Computed values

Crystal, Symmetry, Method, Convex hull distance ΔE_hull [meV per atom], Crystal binding energy relative to isolated atoms [eV atom⁻¹], Density [g/cc]
C5H7N3O3, P2_1/c, r2SCAN+rVV10, 405, 4.52, 1.63